r2SCAN+rVV10 with HSE06 band edges predicts that the cubic RbBr (100)/monoclinic Zn3Mo2O9 (10-2) interface, fit 2 has a valence offset (film less substrate) of 0.386 eV and a conduction offset (film less substrate) of 1.34 eV.
r2SCAN+rVV10 with HSE06 band edges gives the tetragonal InGaAs2 (112) [zincblende (110)]/cubic ZnGa2O4 (110) interface a valence offset (film less substrate) of 3.13 eV and a conduction offset (film less substrate) of -0.725 eV.
r2SCAN+rVV10 with HSE06 band edges predicts that the cubic KCl (110)/cubic LuNiSb (110) interface, fit 3 has a valence offset (film less substrate) of -6.03 eV and a conduction offset (film less substrate) of 0.217 eV.
r2SCAN+rVV10 with HSE06 band edges predicts that the cubic LiCl (100)/rock-salt LiF (100) interface has a valence offset (film less substrate) of 2.41 eV and a conduction offset (film less substrate) of -1.55 eV.
r2SCAN+rVV10 with HSE06 band edges predicts that the cubic CaO (100)/antiperovskite K3AuO (110) interface, fit 2 has a valence offset (film less substrate) of -1.03 eV and a conduction offset (film less substrate) of 2.87 eV.
r2SCAN+rVV10 with HSE06 band edges predicts that F-43m BAs(110) on P212121 BeO2H2(001) has a valence offset (film less substrate) of 4.89 eV and a conduction offset (film less substrate) of -0.960 eV.
r2SCAN+rVV10 with HSE06 band edges predicts that R-3 MgPdF6(0001) on R-3c Al2O3(0001), fit 2 has a valence offset (film less substrate) of -2.32 eV and a conduction offset (film less substrate) of -6.28 eV.
r2SCAN+rVV10 with HSE06 band edges predicts that the tetragonal MgF2 (110)/monoclinic Lu2SiO5 (10-1) interface has a valence offset (film less substrate) of -2.26 eV and a conduction offset (film less substrate) of 0.857 eV.
r2SCAN+rVV10 with HSE06 band edges gives the rock-salt LiI (100)/cubic LuNiSb (110) interface a valence offset (film less substrate) of -4.05 eV and a conduction offset (film less substrate) of 0.566 eV.
r2SCAN+rVV10 with HSE06 band edges predicts that the cubic CdTe (110)/tetragonal HgI2 (001) interface has a valence offset (film less substrate) of 0.946 eV and a conduction offset (film less substrate) of 0.468 eV.
r2SCAN+rVV10 with HSE06 band edges predicts that the tetragonal Sr3SiO5 (101)/rhombohedral Cs2O (0001) interface has a valence offset (film less substrate) of -0.725 eV and a conduction offset (film less substrate) of 2.62 eV.
r2SCAN+rVV10 with HSE06 band edges predicts that the rock-salt KF (100)/orthorhombic Bi2GeO5 (100) interface has a valence offset (film less substrate) of -2.40 eV and a conduction offset (film less substrate) of 2.47 eV.
r2SCAN+rVV10 with HSE06 band edges predicts that the tetragonal CuBSe2 (101)/cubic GaAs (110) interface has a valence offset (film less substrate) of -0.122 eV and a conduction offset (film less substrate) of 0.917 eV.
r2SCAN+rVV10 with HSE06 band edges gives the cubic BaSnO3 (100)/chalcopyrite MgGeP2 (001) interface a valence offset (film less substrate) of -2.27 eV and a conduction offset (film less substrate) of -1.77 eV.
r2SCAN+rVV10 with HSE06 band edges predicts that Fd-3m Ge(110) on Pn-3m SiC2N4(110) has a valence offset (film less substrate) of 2.49 eV and a conduction offset (film less substrate) of -2.40 eV.
r2SCAN+rVV10 with HSE06 band edges predicts that the orthorhombic NaAlF4 (010)/tetragonal SrMoO4 (001) interface has a valence offset (film less substrate) of -1.92 eV and a conduction offset (film less substrate) of 2.19 eV.
r2SCAN+rVV10 with HSE06 band edges predicts that the cubic BaF2 (111)/cubic NaF (100) interface has a valence offset (film less substrate) of -0.464 eV and a conduction offset (film less substrate) of -0.465 eV.
r2SCAN+rVV10 with HSE06 band edges gives the orthorhombic CaTiO3 (010)/cubic GaP (100) interface, fit 2 a valence offset (film less substrate) of -2.67 eV and a conduction offset (film less substrate) of -0.956 eV.
r2SCAN+rVV10 with HSE06 band edges predicts that the cubic CaO (100)/monoclinic Y2Si2O7 (110) interface, fit 2 has a valence offset (film less substrate) of 1.07 eV and a conduction offset (film less substrate) of -0.238 eV.
r2SCAN+rVV10 with HSE06 band edges gives the cubic AgBr (100)/monoclinic Ag2SiS3 (001) interface a valence offset (film less substrate) of 0.642 eV and a conduction offset (film less substrate) of 0.0786 eV.
r2SCAN+rVV10 with HSE06 band edges predicts that the cubic YN (100)/tetragonal Ba3SiO5 (001) interface has a valence offset (film less substrate) of 0.490 eV and a conduction offset (film less substrate) of -3.38 eV.
r2SCAN+rVV10 with HSE06 band edges gives the cubic BaO (100)/cubic CsBr (110) interface, fit 2 a valence offset (film less substrate) of 2.08 eV and a conduction offset (film less substrate) of -0.257 eV.
r2SCAN+rVV10 with HSE06 band edges gives the cubic KTaO3 (110)/hexagonal Si3N4 (10-10) interface a valence offset (film less substrate) of -1.82 eV and a conduction offset (film less substrate) of -4.18 eV.
r2SCAN+rVV10 with HSE06 band edges predicts that I41/amd TiO2(112) on I-42m Ag2ZnSnS4(001) has a valence offset (film less substrate) of -2.84 eV and a conduction offset (film less substrate) of -0.574 eV.
r2SCAN+rVV10 with HSE06 band edges predicts that the hexagonal ZnO (10-10)/orthorhombic ZnSiN2 (100) interface has a valence offset (film less substrate) of -0.721 eV and a conduction offset (film less substrate) of -3.08 eV.
r2SCAN+rVV10 with HSE06 band edges predicts that the orthorhombic MgSiN2 (010)/orthorhombic LaGaO3 (110) interface has a valence offset (film less substrate) of 1.80 eV and a conduction offset (film less substrate) of 1.88 eV.
r2SCAN+rVV10 with HSE06 band edges predicts that the orthorhombic PtF4 (010)/triclinic HfZrO4 (110) [baddeleyite (110)] interface has a valence offset (film less substrate) of -1.59 eV and a conduction offset (film less substrate) of -3.66 eV.
r2SCAN+rVV10 with HSE06 band edges predicts that the tetragonal RbAgO (110)/c-BN (110) interface has a valence offset (film less substrate) of 2.83 eV and a conduction offset (film less substrate) of -0.0764 eV.
r2SCAN+rVV10 with HSE06 band edges predicts that the orthorhombic SrHfO3 (001)/cubic ZnAl2O4 (110) interface has a valence offset (film less substrate) of -0.147 eV and a conduction offset (film less substrate) of -0.444 eV.
r2SCAN+rVV10 with HSE06 band edges predicts that the cubic BaO (100)/trigonal Cs2PtC2 (11-20) interface has a valence offset (film less substrate) of -1.22 eV and a conduction offset (film less substrate) of 0.493 eV.
r2SCAN+rVV10 with HSE06 band edges predicts that the cubic KZnF3 (100)/orthorhombic PbZrO3 (001) interface has a valence offset (film less substrate) of -1.87 eV and a conduction offset (film less substrate) of 0.977 eV.
r2SCAN+rVV10 with HSE06 band edges predicts that the cubic NaCl (100)/orthorhombic Bi2GeO5 (100) interface has a valence offset (film less substrate) of -0.244 eV and a conduction offset (film less substrate) of 2.91 eV.